Computed values

bare Cu(100), intact adsorbed SiMe3(NMe2), coverage 0.99 per nm²; r2SCAN on r2SCAN+rVV10 geometries; work function with the adsorbate 3.38 eV